DFT results

Formula & Space group & System & Method & Remark & Result & measured \\
\hline
monoclinic Cu3Cd2Al3Te6Se2 & P2, #3 & - & r²SCAN & - & shear modulus 23 GPa; Young's modulus 60 GPa & - \\
double half-Heusler Ti2FeNiSb2 & I-42d, #122 & - & r²SCAN & - & energy of formation -0.58 eV/atom & - \\
hexagonal YRh3 & P6_3/mmc, #194 & (11-22) slab & r²SCAN & - & surface energy 2.08 J/m2 & - \\
monoclinic Ti2GeSeS4 & P2_1/m, #11 & - & r²SCAN & - & calculated band gap 0.00 eV & - \\
BiMg2AlO6 & R3 & - & HSE & - & calculated band gap 3.50 eV & - \\
vimsite (CaB2O2(OH)4) & - & - & DD-r2SCANH & - & excess of the least direct gap over the band gap by DD-r2SCANH 0.17 eV & - \\
monoclinic BaSc2ZrS6 & C2/m, #12 & - & r2SCAN+rVV10 & - & bulk modulus 46 GPa & - \\
orthorhombic MgPt3Sn5 & Imm2, #44 & - & GGA-PBEsol & - & net moment 0.00 μB/atom & - \\
monoclinic BeGe20Si10N40 & Pm, #6 & (100) slab & r²SCAN & may be polar & surface energy 2.25 J/m2 & - \\
Pt4CuAl & C2/m & (001) surface & r²SCAN & - & surface energy 1.30 J/m2 & - \\
cubic Pb4Rh6O19 & I23, #197 & - & r²SCAN & - & bulk modulus 60 GPa & - \\
NaLaMgTeO6 & Pc & (100) surface & r²SCAN & - & surface energy 1.37 J/m2 & - \\
monoclinic MgTi4C3N2 & C2/m, #12 & - & r²SCAN & - & density 4.65 g/cm³; energy above competing phases 64 meV/atom; cohesive energy 6.45 eV/atom; states at Fermi level 0.09 per eV per atom & - \\
monoclinic Tm3Al5O12 & Pm, #6 & - & r²SCAN & - & shear modulus 103 GPa; Young's modulus 262 GPa & - \\
tetragonal Zn5NiS5 & I-4, #82 & - & HSE & - & net moment 0.00 μB/atom & - \\
Zn3Al3O8 & R-3m & neutral O vacancy, O-rich & r²SCAN & - & defect formation energy 1.38 eV & - \\
monoclinic Rb2CrSe3 & C2/m, #12 & (11-2) slab & r2SCAN+rVV10 & - & surface energy 0.29 J/m2 & - \\
rhombohedral Li2MgHf2N4 & R-3m, #166 & - & r2SCANh & - & volume 10.4 Å³/atom & - \\
tetragonal Mn6C3Sb2 & P4_2/m, #84 & face: (2 1 1) & r²SCAN & - & share of the equilibrium shape on {211} 0.0 % & - \\
B2ONH & C2/m & - & HSE & - & calculated least direct gap 6.49 eV & - \\
LuAlO3 & Pnma & - & HSEsol & - & volume 9.7 Å³/atom & - \\
trigonal BaAg2GeS4 & P3_121, #152 & (10-12) slab & r2SCAN+rVV10 & - & surface energy 0.58 J/m2 & - \\
monoclinic Nb2O5 & C2, #5 & - & DD-r2SCANH with spin-orbit coupling & - & calculated band gap 3.92 eV & Nb2O5 (phase not stated): band gap 3.4 eV (approximate) \\
orthorhombic LaAl2As3 & Cmc2_1, #36 & - & r²SCAN & - & volume 26.8 Å³/atom & - \\